Relaxed structures from a DFT study of Mn on Si's site at the Lomer edge dislocation in Si (Fd-3m)

They can include metastable forms and reference structures, such as a clean host or a free molecule. Learned potentials proposed many of the starting structures, and made any amorphous part.

The defect in the dipole's cell (MnSi559, net moment 1 μB), relaxed in r2SCAN:
560
Lattice="19.118 -19.3038 -1.9265 19.1181 19.3038 1.9234 0 0 15.3992" pbc="T T T"
Si 19.186 -17.25 -0.003
Si 21.205 -15.868 -0.003
Si 17.374 -15.846 -0.003
Si 15.876 -11.69 -0.008
Si 19.615 -11.745 -0.006
Si 23.462 -11.735 -0.004
Si 12.074 -11.631 -0.048
Si 25.445 -10.371 -0.004
Si 10.211 -10.278 -0.002
Si 14.003 -10.344 -0.027
Si 17.768 -10.325 -0.005
Si 21.542 -10.349 -0.005
Si 8.274 -6.474 -0.003
Si 12.114 -6.476 -0.005
Si 15.821 -6.32 -0.002
Si 19.532 -6.196 -0.002
Si 23.403 -6.162 -0.003
Si 27.355 -6.033 -0.003
Si 31.277 -6.037 -0.003
Si 10.194 -5.24 -0.003
Si 6.492 -5.023 -0.002
Si 13.898 -5.026 -0.003
Si 17.576 -4.824 -0.002
Si 21.398 -4.806 -0.002
Si 25.297 -4.732 -0.004
Si 33.339 -4.743 -0.002
Si 29.317 -4.569 -0.003
Si 9.005 -1.241 -0.002
Si 11.388 -1.243 -0.002
Si 5.405 -0.763 -0.002
Si 14.987 -0.765 -0.003
Si 1.53 -0.706 -0.003
Si 18.863 -0.71 -0.004
Si 22.742 -0.665 -0.004
Si 35.892 -0.663 -0.007
Si 31.97 -0.559 0.007
Si 26.714 -0.479 -0.034
Si 29.275 4.005 1.843
Si 18.844 -18.594 1.923
Si 17.571 -14.488 1.921
Si 21.388 -14.497 1.922
Si 19.524 -13.109 1.922
Si 23.391 -13.136 1.922
Si 15.818 -12.995 1.922
Si 10.199 -9.007 1.929
Si 14.025 -9.047 1.905
Si 17.776 -8.99 1.921
Si 21.548 -8.956 1.921
Si 25.448 -8.934 1.922
Si 29.313 -8.929 1.922
Si 8.264 -7.747 1.924
Si 12.129 -7.745 1.924
Si 15.872 -7.649 1.914
Si 19.622 -7.565 1.922
Si 23.468 -7.568 1.921
Si 27.377 -7.483 1.921
Si 10.195 -3.993 1.922
Si 6.584 -3.72 1.922
Si 13.808 -3.723 1.921
Si 17.391 -3.467 1.923
Si 21.226 -3.433 1.922
Si 25.188 -3.316 1.909
Si 33.465 -3.347 1.926
Si 29.321 -3.104 1.922
Si 8.508 -2.477 1.922
Si 11.885 -2.479 1.923
Si 4.985 -2.098 1.923
Si 15.407 -2.101 1.921
Si 19.203 -2.058 1.923
Si 23.07 -2.016 1.922
Si 35.564 -2.018 1.92
Si 27.087 -1.852 1.902
Si 31.57 -1.901 1.929
Si 7.936 1.895 1.923
Si 12.454 1.893 1.923
Si 3.93 2.022 1.923
Si 16.461 2.019 1.923
Si 20.323 2.052 1.923
Si 24.131 2.116 1.921
Si 34.504 2.098 1.92
Si 27.636 2.446 1.924
Si 30.978 2.497 1.915
Si 10.195 3.109 1.923
Si 6.039 3.342 1.923
Si 14.351 3.339 1.923
Si 18.303 3.433 1.923
Si 22.134 3.457 1.925
Si 25.742 3.729 1.906
Si 32.908 3.724 1.917
Si 8.255 7.482 1.923
Si 12.134 7.48 1.923
Si 16.044 7.565 1.922
Si 19.889 7.558 1.921
Si 23.615 7.624 1.925
Si 10.195 8.924 1.923
Si 14.062 8.93 1.923
Si 17.962 8.951 1.922
Si 21.727 8.986 1.922
Si 25.443 9.024 1.923
Si 23.685 12.99 1.919
Si 16.113 13.134 1.924
Si 19.977 13.108 1.923
Si 18.112 14.497 1.923
Si 21.93 14.484 1.921
Si 27.385 7.8 1.977
Si 19.193 -17.249 3.847
Si 21.21 -15.867 3.847
Si 17.382 -15.843 3.847
Si 15.888 -11.685 3.849
Si 19.623 -11.741 3.848
Si 23.466 -11.733 3.847
Si 25.447 -10.369 3.847
Si 10.198 -10.293 3.849
Si 14.036 -10.308 3.849
Si 17.777 -10.322 3.849
Si 21.548 -10.345 3.848
Si 8.275 -6.471 3.849
Si 12.12 -6.471 3.849
Si 15.812 -6.336 3.847
Si 19.531 -6.197 3.847
Si 23.404 -6.158 3.842
Si 27.354 -6.033 3.846
Si 31.276 -6.037 3.847
Si 10.197 -5.239 3.848
Si 6.492 -5.021 3.848
Si 13.901 -5.023 3.848
Si 17.568 -4.834 3.846
Si 21.397 -4.805 3.847
Si 25.299 -4.725 3.838
Si 33.339 -4.744 3.849
Si 29.315 -4.57 3.845
Si 9.004 -1.244 3.848
Si 11.387 -1.246 3.848
Si 5.409 -0.765 3.849
Si 14.982 -0.768 3.847
Si 1.536 -0.71 3.849
Si 18.855 -0.712 3.847
Si 22.736 -0.659 3.845
Si 35.898 -0.666 3.846
Si 31.957 -0.536 3.845
Si 7.545 0.544 3.848
Si 12.846 0.542 3.848
Si 3.6 0.668 3.849
Si 16.79 0.665 3.848
Si 20.666 0.708 3.848
Si 24.546 0.775 3.847
Si 34.091 0.768 3.847
Si 30.504 1.261 3.844
Si 10.194 4.571 3.848
Si 6.166 4.74 3.848
Si 14.223 4.737 3.848
Si 18.119 4.805 3.848
Si 21.935 4.814 3.848
Si 25.615 5.024 3.837
Si 33.01 5.021 3.843
Si 29.307 5.214 3.816
Si 8.23 6.034 3.848
Si 12.158 6.033 3.848
Si 16.115 6.164 3.848
Si 19.983 6.193 3.848
Si 23.687 6.308 3.846
Si 31.217 6.458 3.84
Si 17.96 10.343 3.848
Si 21.727 10.32 3.848
Si 14.06 10.366 3.848
Si 16.041 11.73 3.849
Si 19.88 11.741 3.848
Si 23.613 11.685 3.849
Si 12.133 11.818 3.848
Si 22.116 15.845 3.845
Si 18.288 15.871 3.847
Si 20.305 17.252 3.845
Si 12.115 -11.576 3.85
Si 26.676 -0.542 3.85
Si 28.128 1.246 3.858
Si 27.402 6.466 3.861
Si 25.457 10.298 3.854
Si 18.843 -18.593 5.773
Si 17.571 -14.488 5.774
Si 21.388 -14.497 5.773
Si 19.523 -13.109 5.773
Si 23.391 -13.137 5.772
Si 15.818 -12.996 5.775
Si 10.199 -9.007 5.769
Si 14.027 -9.044 5.791
Si 17.777 -8.988 5.776
Si 21.552 -8.951 5.773
Si 25.449 -8.932 5.773
Si 29.313 -8.927 5.772
Si 8.264 -7.746 5.774
Si 12.129 -7.745 5.774
Si 15.874 -7.646 5.782
Si 19.624 -7.563 5.774
Si 23.474 -7.559 5.773
Si 27.376 -7.481 5.773
Si 10.195 -3.994 5.774
Si 6.584 -3.72 5.774
Si 13.807 -3.723 5.774
Si 17.388 -3.469 5.77
Si 21.223 -3.432 5.771
Si 25.169 -3.34 5.772
Si 33.461 -3.34 5.771
Si 29.317 -3.11 5.772
Si 8.507 -2.477 5.773
Si 11.884 -2.479 5.774
Si 4.986 -2.098 5.774
Si 15.405 -2.101 5.773
Si 19.199 -2.06 5.771
Si 23.066 -2.015 5.772
Si 35.566 -2.02 5.771
Si 27.064 -1.897 5.772
Si 31.566 -1.887 5.771
Si 7.937 1.895 5.773
Si 12.452 1.893 5.773
Si 3.933 2.022 5.774
Si 16.456 2.019 5.773
Si 20.315 2.052 5.773
Si 24.114 2.104 5.774
Si 34.513 2.101 5.771
Si 27.623 2.478 5.773
Si 30.995 2.485 5.772
Si 10.194 3.109 5.773
Si 6.041 3.342 5.773
Si 14.348 3.34 5.773
Si 18.297 3.434 5.773
Si 22.124 3.458 5.773
Si 25.708 3.73 5.77
Si 32.917 3.726 5.772
Si 29.303 3.997 5.776
Si 8.256 7.482 5.774
Si 12.133 7.481 5.774
Si 16.041 7.566 5.774
Si 19.885 7.56 5.773
Si 23.616 7.619 5.772
Si 27.387 7.747 5.783
Si 10.195 8.925 5.774
Si 14.06 8.931 5.774
Si 17.96 8.953 5.773
Si 21.728 8.983 5.772
Si 25.46 9.005 5.773
Si 23.679 13.001 5.771
Si 16.113 13.132 5.775
Si 19.975 13.11 5.772
Si 18.111 14.498 5.772
Si 21.925 14.492 5.771
Si 19.187 -17.25 7.698
Si 21.206 -15.868 7.698
Si 17.375 -15.846 7.699
Si 15.877 -11.689 7.704
Si 19.616 -11.743 7.7
Si 23.462 -11.734 7.698
Si 12.075 -11.627 7.744
Si 25.445 -10.37 7.698
Si 10.208 -10.279 7.7
Si 14.004 -10.342 7.721
Si 17.768 -10.325 7.7
Si 21.544 -10.347 7.698
Si 8.274 -6.473 7.7
Si 12.115 -6.474 7.701
Si 15.822 -6.318 7.699
Si 19.534 -6.193 7.698
Si 23.406 -6.156 7.703
Si 27.355 -6.032 7.698
Si 31.276 -6.036 7.697
Si 10.195 -5.239 7.699
Si 6.492 -5.021 7.699
Si 13.899 -5.024 7.7
Si 17.577 -4.822 7.698
Si 21.4 -4.802 7.699
Si 25.3 -4.724 7.707
Si 33.339 -4.743 7.694
Si 29.315 -4.569 7.699
Si 9.005 -1.243 7.698
Si 11.387 -1.245 7.698
Si 5.408 -0.764 7.699
Si 14.982 -0.766 7.698
Si 1.536 -0.708 7.699
Si 18.854 -0.714 7.697
Si 22.735 -0.661 7.699
Si 35.898 -0.666 7.696
Si 26.676 -0.542 7.695
Si 31.958 -0.538 7.698
Si 7.545 0.545 7.698
Si 12.846 0.543 7.698
Si 3.6 0.668 7.699
Si 16.791 0.666 7.698
Si 20.665 0.707 7.696
Si 24.545 0.772 7.699
Si 34.091 0.767 7.695
Si 28.129 1.245 7.687
Si 30.505 1.258 7.698
Si 10.194 4.571 7.699
Si 6.166 4.74 7.699
Si 14.223 4.737 7.699
Si 18.119 4.804 7.699
Si 21.935 4.814 7.698
Si 25.617 5.025 7.702
Si 33.01 5.021 7.701
Si 29.305 5.213 7.738
Si 8.23 6.034 7.699
Si 12.158 6.032 7.699
Si 16.115 6.164 7.699
Si 19.983 6.192 7.698
Si 23.687 6.308 7.698
Si 27.402 6.471 7.708
Si 31.216 6.457 7.706
Si 17.96 10.342 7.699
Si 21.726 10.322 7.696
Si 25.455 10.301 7.689
Si 14.06 10.367 7.699
Si 16.042 11.729 7.699
Si 19.88 11.742 7.697
Si 23.612 11.687 7.694
Si 12.132 11.819 7.699
Si 22.117 15.844 7.699
Si 18.289 15.869 7.698
Si 20.306 17.251 7.698
Si 18.833 -18.595 9.623
Si 17.551 -14.493 9.627
Si 21.379 -14.498 9.624
Si 19.512 -13.114 9.625
Si 23.385 -13.138 9.623
Si 15.8 -13.001 9.628
Si 10.194 -9.011 9.63
Si 14.038 -9.027 9.625
Si 17.779 -8.986 9.623
Si 21.55 -8.955 9.622
Si 25.449 -8.934 9.622
Si 29.314 -8.928 9.622
Si 8.263 -7.747 9.626
Si 12.125 -7.748 9.627
Si 15.883 -7.635 9.623
Si 19.625 -7.563 9.622
Si 23.47 -7.567 9.623
Si 27.377 -7.482 9.622
Si 10.195 -3.991 9.623
Si 6.584 -3.718 9.624
Si 13.808 -3.721 9.624
Si 17.393 -3.463 9.624
Si 21.227 -3.431 9.625
Si 25.189 -3.315 9.636
Si 33.464 -3.346 9.618
Si 29.321 -3.103 9.623
Si 8.507 -2.475 9.623
Si 11.885 -2.478 9.624
Si 4.984 -2.097 9.624
Si 15.408 -2.099 9.623
Si 19.205 -2.054 9.625
Si 23.071 -2.014 9.625
Si 35.564 -2.017 9.622
Si 31.57 -1.902 9.615
Si 27.087 -1.849 9.645
Si 7.936 1.895 9.624
Si 12.454 1.893 9.624
Si 3.931 2.022 9.624
Si 16.461 2.019 9.623
Si 20.322 2.051 9.623
Si 24.128 2.111 9.625
Si 34.505 2.098 9.622
Si 27.638 2.446 9.621
Si 30.98 2.492 9.627
Si 10.195 3.109 9.624
Si 6.039 3.342 9.623
Si 14.351 3.339 9.624
Si 18.303 3.433 9.623
Si 22.134 3.456 9.621
Si 25.74 3.721 9.626
Si 32.909 3.722 9.627
Si 8.255 7.482 9.624
Si 12.133 7.481 9.624
Si 16.044 7.565 9.624
Si 19.888 7.558 9.624
Si 23.615 7.626 9.618
Si 27.379 7.801 9.599
Si 10.194 8.925 9.624
Si 14.061 8.93 9.624
Si 17.962 8.951 9.625
Si 21.726 8.987 9.621
Si 25.44 9.028 9.62
Si 23.684 12.993 9.625
Si 16.113 13.134 9.622
Si 19.976 13.11 9.623
Si 18.111 14.499 9.623
Si 21.929 14.487 9.624
Si 29.281 4 9.708
Si 19.128 -17.242 11.547
Si 21.172 -15.869 11.547
Si 17.291 -15.847 11.546
Si 15.89 -11.685 11.547
Si 19.621 -11.744 11.547
Si 23.465 -11.734 11.547
Si 12.123 -11.592 11.547
Si 25.447 -10.37 11.547
Si 14.038 -10.314 11.548
Si 17.778 -10.322 11.547
Si 21.546 -10.348 11.547
Si 8.273 -6.469 11.548
Si 12.116 -6.469 11.549
Si 15.821 -6.32 11.548
Si 19.532 -6.195 11.547
Si 23.403 -6.162 11.547
Si 27.355 -6.033 11.547
Si 31.276 -6.036 11.547
Si 10.195 -5.237 11.548
Si 6.491 -5.019 11.548
Si 13.9 -5.022 11.548
Si 17.576 -4.824 11.547
Si 21.399 -4.806 11.547
Si 25.297 -4.732 11.548
Si 33.338 -4.743 11.546
Si 29.317 -4.568 11.547
Si 9.004 -1.241 11.548
Si 11.388 -1.243 11.549
Si 5.405 -0.763 11.55
Si 14.987 -0.765 11.549
Si 35.892 -0.663 11.55
Si 31.968 -0.559 11.538
Si 7.542 0.545 11.549
Si 12.85 0.543 11.548
Si 3.595 0.668 11.549
Si 16.799 0.666 11.548
Si 20.681 0.708 11.547
Si 24.569 0.754 11.53
Si 34.074 0.759 11.543
Si 30.515 1.224 11.529
Si 10.195 4.571 11.548
Si 6.163 4.74 11.549
Si 14.229 4.737 11.549
Si 18.134 4.803 11.549
Si 21.966 4.813 11.545
Si 25.64 5.042 11.538
Si 8.229 6.034 11.549
Si 12.162 6.032 11.549
Si 16.124 6.162 11.549
Si 23.704 6.322 11.547
Si 27.459 6.484 11.478
Si 17.96 10.344 11.548
Si 21.726 10.323 11.546
Si 14.06 10.367 11.548
Si 16.04 11.731 11.548
Si 19.88 11.742 11.547
Si 12.133 11.819 11.548
Si 22.115 15.846 11.548
Si 18.288 15.871 11.549
Si 20.304 17.253 11.548
Si 1.53 -0.707 11.551
Si 18.864 -0.709 11.551
Si 22.743 -0.663 11.551
Si 26.715 -0.475 11.582
Si 28.154 1.351 11.614
Si 32.984 5.02 11.555
Si 20.001 6.189 11.55
Si 31.132 6.372 11.6
Si 25.461 10.291 11.554
Si 23.617 11.68 11.552
Si 29.236 5.061 11.76
Si 18.833 -18.594 13.472
Si 17.549 -14.493 13.467
Si 21.377 -14.499 13.47
Si 19.509 -13.115 13.469
Si 23.385 -13.139 13.47
Si 15.797 -13.001 13.466
Si 10.192 -9.016 13.462
Si 14.038 -9.027 13.47
Si 17.779 -8.986 13.472
Si 21.55 -8.955 13.471
Si 25.45 -8.934 13.471
Si 29.314 -8.928 13.471
Si 12.124 -7.751 13.468
Si 8.264 -7.748 13.47
Si 15.883 -7.636 13.473
Si 19.625 -7.563 13.472
Si 23.471 -7.566 13.472
Si 27.378 -7.482 13.472
Si 10.195 -3.992 13.473
Si 6.584 -3.719 13.474
Si 13.807 -3.721 13.473
Si 17.392 -3.466 13.472
Si 21.224 -3.435 13.472
Si 25.178 -3.332 13.472
Si 33.462 -3.346 13.472
Si 29.319 -3.106 13.472
Si 8.507 -2.475 13.473
Si 11.884 -2.478 13.473
Si 4.984 -2.098 13.474
Si 15.407 -2.1 13.473
Si 19.203 -2.059 13.473
Si 23.069 -2.021 13.473
Si 35.564 -2.023 13.471
Si 27.07 -1.878 13.472
Si 31.571 -1.896 13.472
Si 7.93 1.897 13.473
Si 12.464 1.895 13.473
Si 3.908 2.024 13.473
Si 16.491 2.022 13.473
Si 20.395 2.06 13.473
Si 24.243 2.056 13.478
Si 34.365 2.115 13.47
Si 30.734 2.514 13.47
Si 28.345 2.891 13.481
Si 10.196 3.111 13.473
Si 6.027 3.342 13.473
Si 14.367 3.34 13.473
Si 18.346 3.435 13.473
Si 22.231 3.469 13.473
Si 25.798 3.722 13.464
Si 32.722 3.732 13.47
Mn 27.567 5.07 13.492
Si 8.257 7.482 13.473
Si 12.134 7.481 13.473
Si 16.044 7.566 13.473
Si 19.888 7.558 13.472
Si 23.607 7.625 13.47
Si 27.396 7.722 13.475
Si 10.195 8.925 13.473
Si 14.062 8.931 13.473
Si 17.961 8.952 13.473
Si 21.722 8.989 13.471
Si 25.464 8.982 13.466
Si 29.325 8.993 13.468
Si 23.681 12.998 13.473
Si 16.112 13.134 13.473
Si 19.976 13.11 13.472
Si 18.111 14.498 13.472
Si 21.926 14.489 13.473
Si 29.214 5.069 15.188
Si 28.156 1.345 15.336
Si 31.125 6.369 15.339
Si 7.542 0.545 15.398
Si 12.85 0.543 15.398
Si 3.595 0.668 15.398
Si 16.799 0.666 15.398
Si 20.68 0.707 15.399
Si 24.569 0.75 15.421
Si 34.075 0.759 15.398
Si 30.516 1.224 15.415
Si 10.195 4.571 15.398
Si 6.162 4.74 15.397
Si 14.23 4.737 15.398
Si 18.134 4.804 15.396
Si 21.967 4.814 15.399
Si 32.981 5.019 15.387
Si 25.652 5.054 15.389
Si 8.229 6.033 15.397
Si 12.162 6.032 15.397
Si 16.124 6.162 15.397
Si 20.001 6.19 15.395
Si 23.706 6.322 15.393
Si 17.96 10.344 15.397
Si 21.727 10.322 15.397
Si 25.465 10.285 15.385
Si 14.061 10.367 15.398
Si 16.041 11.731 15.398
Si 19.88 11.742 15.397
Si 23.62 11.676 15.391
Si 12.133 11.819 15.398
Si 22.115 15.845 15.398
Si 18.289 15.868 15.398
Si 20.305 17.25 15.398
Si 27.443 6.525 15.472
